[r2SCAN+D3(BJ)] ZrSn2S6 (space group C2/m, no. 12), -1.5% (001) biaxial strain: d_max from S to its first coordination shell = 2.591 Å, strain perpendicular to the (001) plane = 1.001 %
[r2SCAN] β-Li2SO4 (space group P21/c, no. 14), uniaxial strain ε = -1.5% along [010]: d_max from S to its first coordination shell = 1.483 Å, average transverse strain = 0.504 %
[PBEsol] AgGaOS (space group Pmm2, no. 25): d_max from S to its first coordination shell = 2.497 Å
[PBE+D3(BJ)] Bi4SSeTe4 (space group C2/m, no. 12), under 2 GPa pressure: d_max from S to its first coordination shell = 2.986 Å, volumetric change = -4.446 %
[PBEsol] ZnHgSTe (space group Pmm2, no. 25): d_max from S to its first coordination shell = 2.575 Å
[LDA] PbSnSTe (space group Pmm2), -0.5% biaxial strain in the (001) plane: d_max from S to its first coordination shell = 3.027 Å, strain perpendicular to the (001) plane = 0.427 %
[r2SCAN+D3(BJ)] MoReS4 (space group C2/m, no. 12), uniaxial strain ε = -2% along [001]: d_max from S to its first coordination shell = 2.426 Å, average transverse strain = 0.456 %
[rev-vdW-DF2] W2Mo2STe7 (space group Pm, no. 6), uniaxial strain ε = +1% along [100]: d_max from S to its first coordination shell = 2.457 Å, average transverse strain = -0.204 %
[PBEsol] La4O3S3 (space group P2/m, no. 10), under 6 GPa pressure: d_max from S to its first coordination shell = 2.960 Å, volumetric change = -6.864 %
[PBE] V2S5 (space group Cmmm, no. 65): d_max from S to its first coordination shell = 2.422 Å
[rev-vdW-DF2] Sn2SSe (space group Pmn21, no. 31), uniaxial strain ε = -1% along [001]: d_max from S to its first coordination shell = 2.721 Å, average transverse strain = 0.288 %
[PBEsol] Ge5S2Se3 (space group Immm, no. 71), under 2 GPa pressure: d_max from S to its first coordination shell = 2.713 Å, volumetric change = -2.709 %
[r2SCAN] HgZnS2 (space group Cm, no. 8), +0.75% (010) biaxial strain: d_max from S to its first coordination shell = 2.568 Å, strain perpendicular to the (010) plane = -0.765 %
[PBEsol] CuHg3S4 (space group Pmm2, no. 25), +2% (010) biaxial strain: d_max from S to its first coordination shell = 2.563 Å, strain perpendicular to the (010) plane = -2.055 %
[PBE] CsGaS2-mC16 (space group C2/c, no. 15), uniaxial strain ε = +0.5% along [010]: d_max from S to its first coordination shell = 2.326 Å, average transverse strain = -0.130 %
[PBE] PbHfS3 (space group Pnma, no. 62): d_max from S to its first coordination shell = 2.731 Å